DFT results

AlNi5 in Cmmm, #65, -3% [001] uniaxial strain
functional: MACE-MPA-0 (machine-learned potential)
energy relative to the unstrained cell: 3.076 meV/atom
uniaxial stress, positive in tension: -2.885 GPa